## BaSbSe2F (#2), 300 K
r²SCAN+rVV10 results
lattice thermal conductivity κ_L: 1.1 W/mK
κ_L (isotopically pure): 1.1 W/mK
κ_L at 100 nm grain size: 0.90 W/mK
lattice thermal diffusivity (D_lat): 0.76 mm²/s
isochoric heat capacity Cv: 1.46 MJ/(m³ K)
mode-heat-capacity-weighted average anharmonic linewidth as a percentage of frequency: 2.2

## Ge2S3 (#62), 300 K
r²SCAN+rVV10 results
lattice thermal conductivity κ_L: 3.3 W/mK
κ_L (isotopically pure): 3.4 W/mK
κ_L at 100 nm grain size: 2.6 W/mK
lattice thermal diffusivity (D_lat): 1.8 mm²/s
isochoric heat capacity Cv: 1.82 MJ/(m³ K)
mode-heat-capacity-weighted average anharmonic linewidth as a percentage of frequency: 2.6

## GaInNiF6 (#149), 300 K
r²SCAN+U results
lattice contribution to the thermal conductivity parallel to a: 1.7 W/mK
κ_ph ∥ b: 1.7 W/mK
lattice thermal conductivity along the c axis: 0.43 W/mK

## LaKGeS4 (#4), 300 K
r²SCAN+rVV10 results
lattice contribution to the thermal conductivity parallel to a: 1.0 W/mK
κ_ph ∥ b: 0.91 W/mK
lattice thermal conductivity along the c axis: 0.56 W/mK

## Ca4BiAsO (I4mm), at 300 K
r²SCAN results
lattice thermal conductivity κ_L: 2.9 W/mK
κ_L (isotopically pure): 2.9 W/mK
κ_L at 100 nm grain size: 2.0 W/mK
lattice thermal diffusivity (D_lat): 1.9 mm²/s
isochoric heat capacity Cv: 1.55 MJ/(m³ K)
mode-heat-capacity-weighted average anharmonic linewidth as a percentage of frequency: 2.2

## Ga4CdSb4Se (#160), 300 K
r²SCAN+rVV10 results
lattice contribution to the thermal conductivity parallel to a: 13 W/mK
κ_ph ∥ b: 13 W/mK
lattice thermal conductivity along the c axis: 7.5 W/mK

## Ta2S (#57), 600 K
r²SCAN results
remark: metallic, and in good metals electrons carry most of the heat; the lattice part leaves out scattering by electrons, so may be too high
lattice thermal conductivity κ_L: 3.9 W/mK
κ_L (isotopically pure): 3.9 W/mK
κ_L at 100 nm grain size: 2.9 W/mK
lattice thermal diffusivity (D_lat): 1.7 mm²/s
isochoric heat capacity Cv: 2.30 MJ/(m³ K)
mode-heat-capacity-weighted average anharmonic linewidth as a percentage of frequency: 1.2

## PbCaSr (#62), 600 K
r²SCAN results
lattice thermal conductivity κ_L: 0.69 W/mK
κ_L (isotopically pure): 0.69 W/mK
κ_L at 100 nm grain size: 0.58 W/mK
lattice thermal diffusivity (D_lat): 0.60 mm²/s
isochoric heat capacity Cv: 1.15 MJ/(m³ K)
mode-heat-capacity-weighted average anharmonic linewidth as a percentage of frequency: 3.6

## PtNa2C2 (#164), 300 K
r²SCAN results
lattice thermal conductivity κ_L: 9.0 W/mK
κ_L (isotopically pure): 9.0 W/mK
κ_L at 100 nm grain size: 6.6 W/mK
lattice thermal diffusivity (D_lat): 4.8 mm²/s
isochoric heat capacity Cv: 1.86 MJ/(m³ K)
mode-heat-capacity-weighted average anharmonic linewidth as a percentage of frequency: 3.0

## Dy3BeCrS7 (P63), at 300 K
r²SCAN results
lattice contribution to the thermal conductivity parallel to a: 1.5 W/mK
κ_ph ∥ b: 1.5 W/mK
lattice thermal conductivity along the c axis: 3.3 W/mK

## KTe3O6F (#148), 300 K
r²SCAN results
lattice thermal conductivity κ_L: 1.1 W/mK
κ_L (isotopically pure): 1.1 W/mK
κ_L at 100 nm grain size: 1.0 W/mK
lattice thermal diffusivity (D_lat): 0.53 mm²/s
isochoric heat capacity Cv: 2.04 MJ/(m³ K)
mode-heat-capacity-weighted average anharmonic linewidth as a percentage of frequency: 5.5

## GaMgF5 (#20), 600 K
r²SCAN results
lattice contribution to the thermal conductivity parallel to a: 2.9 W/mK
κ_ph ∥ b: 2.8 W/mK
lattice thermal conductivity along the c axis: 3.5 W/mK

## BN (#187), 600 K
r²SCAN+rVV10 results
lattice thermal conductivity κ_L: 130 W/mK
κ_L (isotopically pure): 140 W/mK
κ_L at 100 nm grain size: 90 W/mK
lattice thermal diffusivity (D_lat): 38 mm²/s
isochoric heat capacity Cv: 3.31 MJ/(m³ K)
mode-heat-capacity-weighted average anharmonic linewidth as a percentage of frequency: 0.85

## ThPbI6 (#163), 300 K
r²SCAN+rVV10 results
lattice contribution to the thermal conductivity parallel to a: 0.32 W/mK
κ_ph ∥ b: 0.32 W/mK
lattice thermal conductivity along the c axis: 0.43 W/mK

## monoclinic YLiO2, 300 K
r²SCAN results
lattice thermal conductivity κ_L: 7.1 W/mK
κ_L (isotopically pure): 7.1 W/mK
κ_L at 100 nm grain size: 4.9 W/mK
lattice thermal diffusivity (D_lat): 2.8 mm²/s
isochoric heat capacity Cv: 2.51 MJ/(m³ K)
mode-heat-capacity-weighted average anharmonic linewidth as a percentage of frequency: 2.1

## LiBa2Fe2N3 (C2/c), at 300 K
r²SCAN results
lattice thermal conductivity κ_L: 3.3 W/mK
κ_L (isotopically pure): 3.4 W/mK
κ_L at 100 nm grain size: 2.4 W/mK
lattice thermal diffusivity (D_lat): 1.7 mm²/s
isochoric heat capacity Cv: 2.00 MJ/(m³ K)
mode-heat-capacity-weighted average anharmonic linewidth as a percentage of frequency: 2.0

## AgKRbF6 (#8), 300 K
r²SCAN results
lattice thermal conductivity κ_L: 0.87 W/mK
κ_L (isotopically pure): 0.87 W/mK
κ_L at 100 nm grain size: 0.79 W/mK
lattice thermal diffusivity (D_lat): 0.37 mm²/s
isochoric heat capacity Cv: 2.35 MJ/(m³ K)
mode-heat-capacity-weighted average anharmonic linewidth as a percentage of frequency: 6.9

## NaLa2RuO6 (P21/c), at 300 K
r²SCAN results
lattice contribution to the thermal conductivity parallel to a: 3.0 W/mK
κ_ph ∥ b: 2.8 W/mK
lattice thermal conductivity along the c axis: 2.9 W/mK

## Sn4MgTe5 (#166), 300 K
r²SCAN+rVV10 results
remark: These force constants put the top of the spectrum at 202 cm⁻¹, where frozen waves give 222, so the fit is doubtful
lattice thermal conductivity κ_L: 0.97 W/mK
κ_L (isotopically pure): 0.98 W/mK
κ_L at 100 nm grain size: 0.91 W/mK
lattice thermal diffusivity (D_lat): 0.73 mm²/s
isochoric heat capacity Cv: 1.33 MJ/(m³ K)
mode-heat-capacity-weighted average anharmonic linewidth as a percentage of frequency: 5.8

## RbGd2CuSe4 (Cmcm), at 300 K
r²SCAN+rVV10 results
lattice contribution to the thermal conductivity parallel to a: 3.3 W/mK
κ_ph ∥ b: 1.7 W/mK
lattice thermal conductivity along the c axis: 1.8 W/mK

## LaYS3 (Pnma), at 300 K
r²SCAN+rVV10 results
lattice thermal conductivity κ_L: 1.3 W/mK
κ_L (isotopically pure): 1.3 W/mK
κ_L at 100 nm grain size: 1.1 W/mK
lattice thermal diffusivity (D_lat): 0.86 mm²/s
isochoric heat capacity Cv: 1.53 MJ/(m³ K)
mode-heat-capacity-weighted average anharmonic linewidth as a percentage of frequency: 3.1

## Mg3WN4 (Pmn21), at 300 K
r²SCAN results
lattice contribution to the thermal conductivity parallel to a: 39 W/mK
κ_ph ∥ b: 32 W/mK
lattice thermal conductivity along the c axis: 42 W/mK

## Ni2Rb2TeO6 (#12), 600 K
r²SCAN+U results
lattice thermal conductivity κ_L: 1.8 W/mK
κ_L (isotopically pure): 1.8 W/mK
κ_L at 100 nm grain size: 1.6 W/mK
lattice thermal diffusivity (D_lat): 0.67 mm²/s
isochoric heat capacity Cv: 2.69 MJ/(m³ K)
mode-heat-capacity-weighted average anharmonic linewidth as a percentage of frequency: 5.4

## BiSbTe3 (P2/m), at 300 K
r²SCAN+rVV10 results
lattice thermal conductivity κ_L: 1.4 W/mK
κ_L (isotopically pure): 1.4 W/mK
κ_L at 100 nm grain size: 0.99 W/mK
lattice thermal diffusivity (D_lat): 1.2 mm²/s
isochoric heat capacity Cv: 1.20 MJ/(m³ K)
mode-heat-capacity-weighted average anharmonic linewidth as a percentage of frequency: 2.9
measured: BiSbTe3 (R-3m): thermal conductivity 1 W/(m K) (lattice part, p-type)

## BiSb3Te6 (R3m), at 300 K
r²SCAN+rVV10 results
lattice thermal conductivity κ_L: 1.3 W/mK
κ_L (isotopically pure): 1.3 W/mK
κ_L at 100 nm grain size: 1.0 W/mK
lattice thermal diffusivity (D_lat): 1.0 mm²/s
isochoric heat capacity Cv: 1.22 MJ/(m³ K)
mode-heat-capacity-weighted average anharmonic linewidth as a percentage of frequency: 3.3
measured: Bi0.5Sb1.5Te3 (alloy, R-3m): thermal conductivity 0.9 W/(m K) (298 K, lattice part, p-type, excess Te)

## MnCa2As2 (#36), 600 K
r²SCAN results
lattice contribution to the thermal conductivity parallel to a: 1.9 W/mK
κ_ph ∥ b: 1.2 W/mK
lattice thermal conductivity along the c axis: 1.5 W/mK

## Hf7CeO16 (#2), 300 K
r²SCAN results
lattice contribution to the thermal conductivity parallel to a: 5.4 W/mK
κ_ph ∥ b: 5.0 W/mK
lattice thermal conductivity along the c axis: 4.6 W/mK

## MgSO4 (Pnma), at 600 K
r²SCAN results
lattice thermal conductivity κ_L: 2.9 W/mK
κ_L (isotopically pure): 2.9 W/mK
κ_L at 100 nm grain size: 2.4 W/mK
lattice thermal diffusivity (D_lat): 0.95 mm²/s
isochoric heat capacity Cv: 3.02 MJ/(m³ K)
mode-heat-capacity-weighted average anharmonic linewidth as a percentage of frequency: 4.5

## wurtzite CoO, 300 K
r²SCAN+U results
lattice thermal conductivity κ_L: 55 W/mK
κ_L (isotopically pure): 55 W/mK
κ_L at 100 nm grain size: 26 W/mK
lattice thermal diffusivity (D_lat): 20 mm²/s
isochoric heat capacity Cv: 2.77 MJ/(m³ K)
mode-heat-capacity-weighted average anharmonic linewidth as a percentage of frequency: 0.66

## Pd9Mn7 (#139), 600 K
r²SCAN results
remark: metallic, and in good metals electrons carry most of the heat; by PBEsol, their part is 56 W/(m K) at 300 K; the lattice part leaves out scattering by electrons, so may be too high
lattice contribution to the thermal conductivity parallel to a: 2.8 W/mK
κ_ph ∥ b: 2.8 W/mK
lattice thermal conductivity along the c axis: 3.1 W/mK

## Mo2Hg2O7 (#2), 600 K
r²SCAN results
lattice contribution to the thermal conductivity parallel to a: 1.7 W/mK
κ_ph ∥ b: 1.3 W/mK
lattice thermal conductivity along the c axis: 1.6 W/mK

## Lu4Ca3O9 (#146), 600 K
r²SCAN results
lattice contribution to the thermal conductivity parallel to a: 1.9 W/mK
κ_ph ∥ b: 1.9 W/mK
lattice thermal conductivity along the c axis: 2.0 W/mK